First-principles data

crystal & case & functional & remark & result \\
\hline
amorphous oxide with a metal composition of In:Ga:Zn = 3:1:1 & O atom (neighbours In at 2.05 Å (which has 5 O), In at 2.11 Å (4 O), In at 2.13 Å (5 O); 3.69 Å from the defect) at an O vacancy holding one H (charge 0; as H on metal; the missing O was bonded to 3 In; nearest metals In at 1.9 Å, In at 2.1 Å, In at 2.5 Å, Zn at 2.6 Å and In at 3.6 Å) & r²SCAN & not checked against measurements; a learned potential made the glass; this form is never the stable one in HSE06 & ¹⁷O a$_{iso}$ -25.4 MHz; ¹⁷O HFC tensor principal value of least magnitude -16.2 MHz; principal value of A(¹⁷O) with the second-largest magnitude -16.4 MHz; principal ¹⁷O hyperfine coupling constant of largest magnitude -43.6 MHz \\
gas-phase dissociation BH2(vinyl)⁻ → BH2 + C2H3⁻ & - & ωB97M-V//ωB97X-D3(BJ) & not checked against measurements & 0 K dissociation energy 4.68 eV \\
InGaZnO$_{4}$ in the amorphous state & O atom (bonded to 1 In, 1 Ga and 2 Zn; 3.27 Å from the defect) at interstitial H (charge -1; as H on metal; nearest metals Zn at 1.6 Å, Ga at 1.9 Å, Zn at 2.7 Å, Zn at 3.0 Å and Zn at 3.6 Å) & r²SCAN & not checked against measurements; a learned potential made the glass; usually not the lowest form at this charge; without the cell's charged background, about 0.2 eV higher per unit of positive charge; with the core hole its sign may differ & O 1s binding energy shift in the initial-state approximation, relative to the O mean in the pristine film 0.43 eV; O 1s binding energy shift in the initial-state approximation, relative to the same atom without the defect -0.15 eV \\
SiHMe3 adsorbed on bare monoclinic ZrO2(-111) & molecularly adsorbed at 0.75 per nm² & r2SCAN+rVV10 & at best metastable, as a reacted form is lower in r2SCAN+rVV10 & sum of the net atomic Bader charges over the adsorbate 0.04 e; ΔE$_{vac}$ on adsorption -0.59 eV \\